DFT results

At the B2GP-PLYP-D3(BJ)//ωB97X-D3(BJ) level, the gas-phase dissociative electron attachment e⁻ + Si(allyl)(OMe)3 → Si(allyl)(OMe)2⁻ (rearranged) + OCH3 (remark: not checked against measurements) shows a thermochemical threshold at 0 K of 3.97 eV. According to B2GP-PLYP-D3(BJ)//ωB97X-D3(BJ), the gas-phase dissociative electron attachment e⁻ + Rh(NH2)2 → Rh(NH2)⁻ + NH2 (remark: not checked against measurements) has a thermochemical threshold at 0 K of 2.25 eV. According to ωB97M-V//ωB97X-D3(BJ), the gas-phase dissociative ionization e⁻ + Mo(MeCp)2 → Mo(MeCp) + MeCp⁺ + 2 e⁻ (remark: not checked against measurements; a ground state's spin is unsure) has a thermochemical threshold at 0 K of 13.50 eV. At the r²SCAN-D4//ωB97X-D3(BJ) level, the gas-phase dissociative electron attachment e⁻ + GaCl2(NH3) → GaCl2⁻ + NH3 (remark: not checked against measurements) shows a thermochemical threshold at 0 K of -1.97 eV.